reaction Si(CH3)(CHCH2)* → SiCHCH2* + CH3* on Al/Cu-terminated θ-CuAl2(101) | rev-vdW-DF2 (remark: not checked against measurements; the surface itself rearranges) | reaction energy for separately adsorbed reactants and products: 0.14 eV
CH2OH adsorbed on Ru(10-15) precovered with 1.2 dmpd per nm², 1.69 nm² cell, dmpd: 2,4-dimethylpentadienyl | RPBE//rev-vdW-DF2 (remark: the same calculation in rev-vdW-DF2 missed its lab check on clean surfaces) | formation energy E_f with respect to gaseous CH4, H2O and H2: 1.28 eV
Ta at an Ru site in a-Ru50Ti50, site average | RPBE on r2SCAN geometries (remark: not checked against measurements; a learned potential made the glass) | E_f of the substitutional defect relative to bulk Ta and bulk Ru: 0.63 eV
first saddle point on the reaction path for Si–Ge bond breaking by water with NH3 assistance in the water-solvated SiGe model cluster Si(OH)3-GeH3, 3 further explicit waters, etchant at 1 mol/L, associative path; at this point: Si-O forms | B3LYP-D4/C-PCM | interatomic distance r(Si-Ge) for the bond to the departing group: 2.382 Å | imaginary-mode frequency ν_i (magnitude): 104 cm^-1 | interatomic distance r(Si-O) for the developing bond: 2.222 Å | ∠(incoming group···central atom–leaving group): 81 °
Zr(NMe2)4 adsorbed on bare monoclinic HfO2(001), molecularly adsorbed at 0.95 per nm² | r2SCAN+rVV10 (remark: partly dissociated, with a bond stretched by over 18%; the clean slab may have lower forms) | slab deformation energy: 1.20 eV | E(adsorbate in adsorbed geometry) − E(relaxed free adsorbate): 2.90 eV | interaction term of the adsorption energy, with adsorbate and surface in their deformed geometries: -9.21 eV | nonlocal correlation contribution to the adsorption energy (dispersion): -1.12 eV
amorphous oxide of Ga and Zn in the atomic ratio 1:2, O atom (bonded to 2 Ga and 1 Zn; 2.82 Å from the defect) at an O vacancy with one H 2.8 Å away (charge -1; as H on metal; the missing O was bonded to 3 Ga; the metals nearest to the vacant site are Ga at 1.5 Å, Ga at 1.6 Å, Ga at 2.5 Å, Zn at 3.3 Å and Zn at 3.7 Å) | r2SCAN (remark: such values missed their lab check; a learned potential made the glass; metals trap two of the electrons, and in HSE06 such forms are almost never as stable as charge +1) | ¹⁷O quadrupole coupling C_Q (eQV_zz/h): 5.34 MHz | asymmetry parameter of the nuclear quadrupole interaction: 0.56
α-cristobalite SiO2(101) with a single-silanol density of 4.9 nm⁻², reaction Si-O-H* + SiH3(NiPr2) → Si-O-SiH3* + HNiPr2 (next cycle's ligand exchange; following O-H* + SiCl4 → O-SiCl3* + HCl and then O-SiCl3* + H2O → O-SiCl2(OH)* + HCl and then O-SiCl2(OH)* + H2O → O-SiCl(OH)2* + HCl and then O-SiCl(OH)2* + H2O → O-Si(OH)3* + HCl; the grafted Si is bonded to one O of the surface), 1.63 nm² surface cell | rev-vdW-DF2//r2SCAN+rVV10 (remark: not checked against measurements; the by-product is still bonded) | relative energy of the adsorbed product state before desorption (separated reactants = 0): -0.62 eV | energy cost of releasing the product molecule from the surface into the gas phase: 0.02 eV
α-quartz GeO2 (P3121), interstitial Pd | DD-RSH-CAM (remark: a lower state may be missing; less sure for a partly filled d or f shell; the host's gap may be too wide; this method missed its lab check) | (3+/2+) level relative to the valence band maximum: 1.52 eV | (3+/2+) level's depth below the conduction band minimum: 6.86 eV | (2+/+) level relative to the valence band maximum: 3.10 eV | (2+/+) level's depth below the conduction band minimum: 5.28 eV | (−/2−) level relative to the valence band maximum: 8.06 eV | (−/2−) level's depth below the conduction band minimum: 0.32 eV
amorphous oxide of In and Ga in the atomic ratio 1:1, In atom (bonded to 4 O and 1 H; to 5 O without the defect; 2.03 Å from the defect) at an O vacancy with one H 4.3 Å away (charge -1; as H on metal; the missing O was bonded to 1 In and 2 Ga; the metals nearest to the vacant site are Ga at 1.6 Å, Ga at 1.7 Å, In at 1.8 Å, Ga at 2.7 Å and Ga at 4.2 Å) | LAK on r2SCAN geometries (remark: such values missed their lab check, which had only other elements; a learned potential made the glass; metals trap two of the electrons, and in HSE06 such forms are almost never as stable as charge +1; the sign means little, as η is near 1) | ¹¹⁵In quadrupolar coupling constant C_Q: 105 MHz
GaP, defect pair of Si substituting for Ga and Si substituting for Ga, charge +1, C2v symmetry, atom: the other of the defect's two Si, with 4 P as neighbours | r2SCAN (remark: a nearby empty level may soften the modes too much) | largest eigenvalue of the on-site force-constant matrix (all other atoms held fixed): 13.2 eV/Å² | self-force constant along the middle principal axis with the rest of the lattice frozen: 12.6 eV/Å² | self-force constant along the softest principal axis with the rest of the lattice frozen: 9.36 eV/Å²
Ti3SiC2 (P63/mmc), interstitial O, another low site, O next to 3 Si and 2 Ti, 1.77 Å from the nearest ideal Si site | r2SCAN | ħω_min of the three O normal modes (frozen host): 35 meV | ħω_2 of O in the frozen host (ω_1 ≤ ω_2 ≤ ω_3): 35 meV | highest of the three localised-mode energies of oxygen (frozen host): 64 meV
Al4AsSb3 (P-43m, #215), P interstitial defect, ordered alloy | r2SCAN+rVV10 with HSE06 band edges (remark: a lower state may be missing) | ZPL energy for electron capture by the +1 charge state: 0.77 eV | relaxation energy E_rel (electron capture, initial charge +1): 0.79 eV
amorphous oxide of Ga and Zn in the atomic ratio 2:1, O atom (bonded to 1 Ga and 3 Zn; to 1 Ga and 2 Zn without the defect; 2.69 Å from the defect) at interstitial H (charge -1; as H on metal; nearest metals Ga at 1.6 Å, Zn at 1.8 Å, Ga at 2.9 Å, Ga at 3.2 Å and Zn at 3.2 Å) | HSE06 on r2SCAN geometries (remark: such values missed their lab check; a learned potential made the glass; usually not the lowest form at this charge; the sign means little, as η is near 1) | ¹⁷O quadrupole coupling C_Q (eQV_zz/h): 3.65 MHz
(CH3)3CNH2* dissociation to CH3C(CH2)(CH3)NH2* + H* at the (0001) surface of cobalt | harmonic transition-state theory on rev-vdW-DF2 (remark: this method missed its lab check on barriers) | log10 of the forward rate constant in s⁻¹ at 200 °C: 5.0 | log10 of the forward rate constant in s⁻¹ at 300 °C: 6.2 | log10 of the forward rate constant in s⁻¹ at 400 °C: 7.2 | 300 °C reverse rate constant per site at unit coverages, log10(k/s⁻¹): 6.9 | log₁₀ of the surface reaction probability per collision from the gas phase at 300 °C: -1.5
cyclo[CH(SiI2)CHCHCHCH] adsorbed on a Sc/Si-terminated ScSi(010) slab (axes c < a < b) | r2SCAN+rVV10//rev-vdW-DF2 (remark: the same calculation in rev-vdW-DF2 missed its lab check; some starts fell apart, so it may be short-lived) | formation energy (gas-phase reference states: HI, SiH4, CH4, H2): 2.37 eV
BH2 adsorbed on F-precovered Ir(211) with 12.8 F atoms per nm², 1.09 nm² surface supercell | optB88-vdW//rev-vdW-DF2 (remark: the same calculation in rev-vdW-DF2 missed its lab check on clean surfaces; a bond is so stretched that an adsorbate may be little more than its pieces; the layer rearranges into a higher form than its reference, and a lower one may exist) | formation energy ΔE_f with respect to gaseous BH3 and H2: -1.64 eV
homogeneous gas reaction in which RuCl4 and GeH4 swap ligands to yield RuHCl3 and GeH3Cl | ωB97M-V//ωB97X-D3(BJ) (remark: not checked against measurements; a ground state's spin is unsure; spin-contaminated) | 298 K activation enthalpy for the singlet channel measured from the separated-reactant asymptote: 64.4 kJ/mol
reaction Ti(N(CH3)2)2Cl2* → Ti(N(CH3)2)2Cl* + Cl* on Al-terminated γ-TiAl(110) precovered with 7.3 CH3 per nm², 1.37 nm² surface supercell | RPBE//rev-vdW-DF2 (remark: the surface itself rearranges; the layer rearranges into a lower form than its reference; an adsorbed state may be short-lived; the barrier may be far too high, as the path may not begin at the reactant's lowest pose; counts from the reactant's rearranged layer; the reactant is unbound in this method, so this means little) | activation barrier relative to the adsorbed reactant: 1.43 eV
SiCl3–H bond-breaking step SiHCl3* → SiCl3* + H* on Si-terminated NiSi2(111) with 7.8 CO nm⁻² preadsorbed, 1.15 nm² surface supercell | r2SCAN+rVV10//rev-vdW-DF2 (remark: the same calculation in rev-vdW-DF2 missed its lab check on clean surfaces' barriers; the layer has a lower arrangement that the search missed; counts from the reactant's rearranged layer; the top may be too high, as its layer is in a higher form than the reactant's; the layer is metastable; only an estimate, as no saddle converged) | E_TS relative to the gas-phase reactant: 1.24 eV
AsIn, Mo interstitial defect | HSE06 (remark: a lower state may be missing; a charge may not be stable; unreliable, as a larger cell changes the relaxation energy greatly; this method missed its lab check on levels) | lattice reorganization energy λ (h⁺ capture, initial q = +1): 0.22 eV | mean phonon energy ħω for hole capture at q = +1: 21 meV
sapphire (Al2O3), Rh interstitial defect, charge +2, spin 1/2, about Ci symmetry, nucleus: Al with 6 O at 1.80 to 2.10 Å, 2.86 Å from the atom with the most spin, mean of 2 alike | HSE06 (remark: the isotropic part lacks core polarization) | smallest-magnitude principal component of A(²⁷Al): -1.60 MHz | aluminum-27 A-tensor principal value ranked second by magnitude: -3.44 MHz | principal ²⁷Al hyperfine coupling of largest magnitude: -3.76 MHz
HfZrO4 (Pc), Al on Zr's site next to Ta on Hf's site, polar orthorhombic phase, Hf and Zr in alternate (001) planes, charge +1, spin 1/2, about C1 symmetry, nucleus: Zr with 7 O at 2.04 to 2.48 Å, 2.48 Å from the atom with the most spin | DD-PBE0 on HSE06 geometries (remark: hardly checked against measurements for such a metal; a lower, rearranged state exists; the isotropic part is numerically unsure by about 3 MHz; the isotropic part lacks core polarization) | ⁹¹Zr Fermi contact term A_iso: 5.14 MHz
bare (111) facet of bixbyite-structured Y2O3, reaction Y(dmae)* + Hdmae(g) → Y(dmae)2* + H* (on O) (dmae = 2-dimethylaminoethoxide) at a top Y atom (originally bonded to 5 O), surface unit cell of 1.94 nm² | ωB97M-V//r2SCAN+rVV10 (remark: not checked against measurements; a state may be metastable) | reaction energy of ligand uptake: -2.20 eV
a shorted capacitor of polar (Pca21) Hf0.5Zr0.5O2 (001) between HfN(110) electrodes, 8 cation planes thick, ordered alloy, rock-salt HfN strained to fit the film, abrupt single-domain model, polarization counted from cubic fluorite | LDA on r2SCAN+rVV10 geometries (remark: the same calculation in HSE06 missed its lab check; the electrode is strained by up to 5.1%; a band edge may be pinned at the Fermi level; electrons in the film probably pin an interface's barrier) | electron injection barrier at the electrode from which the polarization points away: 0.70 eV | conduction-band offset from the electrode Fermi level (P toward the interface): 0.20 eV | Schottky barrier for holes Φ_Bp (P away from the contact): 3.25 eV | hole Schottky barrier height with polarization pointing toward the interface: 3.76 eV